Relaxed structures from a DFT study of the aqueous cleavage of the Ge-O bond of GeF3-OSi(OH)3 (a cluster model of a silicate of Ge) by OH⁻; 3 further explicit waters

They can include metastable forms and fragments. Learned potentials proposed many of the starting structures.

The reactants' complex (3 F, 1 Ge, 10 H, 8 O and 1 Si atoms, charge -1, singlet), relaxed in B3LYP-D4 in a continuum of water:
23
pbc="F F F"
O -0.195 -2.389 -0.953
Si 0.438 -1.148 -0.094
O 1.643 -1.843 0.771
O -0.577 -0.224 0.695
O 1.232 -0.154 -1.249
Ge 1.007 1.511 -1.575
F 2 2 -2.909
F -0.6 1.985 -2.035
F 1.438 2.597 -0.289
O -2.791 0.456 -0.542
O -2.565 -1.748 -2.131
O 2.652 -0.162 2.663
O 0.485 1.472 2.401
H -1.058 -2.215 -1.411
H 2.058 -1.28 1.474
H -1.948 0.23 -0.037
H -2.544 1.216 -1.09
H -3.275 -2.372 -1.919
H -2.761 -0.937 -1.591
H 1.901 0.489 2.667
H 2.652 -0.554 3.55
H 0.772 2.221 1.856
H 0.036 0.848 1.749

The products' complex (3 F, 1 Ge, 10 H, 8 O and 1 Si atoms, charge -1, singlet), relaxed in B3LYP-D4 in a continuum of water:
23
pbc="F F F"
O 2.222 0.963 -0.584
Si 0.867 1.615 -1.208
O 1.444 2.683 -2.305
O -0.046 0.473 -1.969
O -0.048 2.396 -0.104
Ge -1.85 -0.856 1.209
F -2.105 -0.526 -0.608
F -1.731 -1.132 3.014
F -3.454 -1.626 1.216
O -0.428 -1.888 0.928
O 0.516 -2.234 -1.614
O 1.934 -0.611 1.571
O -1.736 0.929 1.429
H 0.503 -1.291 -1.887
H 0.808 3.158 -2.86
H -0.887 0.195 -1.536
H -0.189 -2.017 -0.027
H 1.082 -1.09 1.427
H 1.454 -2.459 -1.523
H 2.134 0.387 0.224
H 1.794 -0.085 2.373
H -1.614 1.142 2.369
H -0.669 1.874 0.466

An intermediate (3 F, 1 Ge, 10 H, 8 O and 1 Si atoms, charge -1, singlet), relaxed in B3LYP-D4 in a continuum of water:
23
pbc="F F F"
O 2.676 2.087 -0.355
Si 1.762 0.742 -0.132
O 2.629 -0.126 0.938
O 1.568 0.01 -1.58
O 0.297 1.048 0.529
Ge -1.234 1.715 -0.08
F -0.386 2.971 -1.125
F -1.923 3.031 0.893
F -2.181 0.526 0.973
O 1.304 -2.173 2.063
O -0.705 -1.418 -1.846
O -2.098 1.053 -1.509
O -1.152 -1.988 0.859
H 2.349 2.735 -0.996
H -1.578 -1.112 0.995
H 0.762 -0.562 -1.706
H 1.191 -2.04 3.017
H -0.848 -1.772 -0.939
H 2.169 -0.891 1.379
H -1.304 -0.642 -1.876
H -1.869 1.574 -2.296
H 0.39 -2.125 1.687
H -1.819 -2.646 1.107

An intermediate (3 F, 1 Ge, 10 H, 8 O and 1 Si atoms, charge -1, singlet), relaxed in B3LYP-D4 in a continuum of water:
23
pbc="F F F"
O 1.773 -1.33 -1.353
Si 1.273 -1.342 0.191
O 0.22 -2.517 0.566
O 2.596 -1.522 1.136
O 0.478 0.081 0.549
Ge -1.612 0.507 0.669
F -1.128 2.089 -0.134
F -3.337 1.057 0.851
F -1.163 1.256 2.276
O -1.848 -1.156 1.461
O 0.009 -0.148 -2.953
O 1.559 2.423 0.261
O -1.826 -0.214 -1.015
H 0.25 0.773 -3.133
H -0.635 -2.168 0.952
H 3.437 -1.149 0.831
H -1.798 -1.074 2.426
H 0.999 0.946 0.486
H 1.166 -0.901 -2.023
H 0.657 2.759 0.091
H 1.835 2.845 1.09
H -0.713 -0.104 -2.267
H -2.192 -1.109 -0.956

An intermediate (3 F, 1 Ge, 10 H, 8 O and 1 Si atoms, charge -1, singlet), relaxed in B3LYP-D4 in a continuum of water:
23
pbc="F F F"
O -1.899 -1.731 0.106
Si -1.007 -1.392 -1.228
O -1.867 -0.507 -2.316
O -0.732 -2.827 -1.984
O 0.35 -0.621 -0.822
Ge 1.119 1.037 -1.005
F 1.757 2.754 -1.124
F 2.327 0.472 -2.245
F -0.085 1.507 -2.346
O -0.321 1.861 0.235
O -1.239 0.124 1.992
O 1.243 -0.592 2.627
O 2.169 0.717 0.475
H -1.784 -1.1 0.857
H -1.413 0.332 -2.539
H -0.423 -3.57 -1.445
H -1.063 2.231 -0.273
H -0.72 1.237 0.918
H -1.767 0.432 2.744
H 1.407 -1.537 2.491
H -0.364 -0.195 2.358
H 1.631 -0.14 1.828
H 2.682 1.509 0.697

An intermediate (3 F, 1 Ge, 10 H, 8 O and 1 Si atoms, charge -1, singlet), relaxed in B3LYP-D4 in a continuum of water:
23
pbc="F F F"
O -0.38 -2.031 2.651
Si -0.846 -1.068 1.404
O -2.206 -0.252 1.811
O -1.118 -2.142 0.163
O 0.291 -0.065 0.887
Ge 0.327 1.687 0.232
F 1.216 2.292 1.73
F -0.665 1.15 -1.347
F 0.402 3.384 -0.525
O 1.927 1.266 -0.639
O 2.188 -1.019 -1.897
O -1.323 2.108 1.023
O -0.298 -1.198 -2.125
H -0.339 -1.639 3.536
H -2.093 0.709 1.553
H -1.756 -2.864 0.271
H 2.207 2.023 -1.174
H 0.755 -1.236 -2.066
H 2.155 -0.144 -1.393
H -0.501 -0.224 -1.903
H -1.857 2.63 0.407
H 2.561 -1.667 -1.279
H -0.645 -1.699 -1.321

An intermediate (3 F, 1 Ge, 10 H, 8 O and 1 Si atoms, charge -1, singlet), relaxed in B3LYP-D4 in a continuum of water:
23
pbc="F F F"
O 2.338 -0.026 -0.03
Si 1.284 0.896 0.849
O 0.321 0.077 1.808
O 2.319 1.932 1.62
O 0.43 1.841 -0.227
Ge -0.548 1.684 -1.669
F -2.231 2.218 -1.51
F -0.122 3.298 -2.35
F 0.15 0.917 -3.109
O -2.147 -0.154 1.109
O 0.326 -2.547 1.483
O 0.574 -1.948 -1.114
O -1.266 -0.093 -1.284
H 1.918 -0.753 -0.535
H -1.204 -0.006 1.475
H 1.949 2.45 2.349
H -2.651 0.643 1.331
H -0.549 -2.858 1.758
H 0.328 -1.558 1.678
H 0.441 -2.358 -0.215
H 0.65 -2.673 -1.753
H -0.591 -0.846 -1.31
H -1.719 -0.134 -0.356
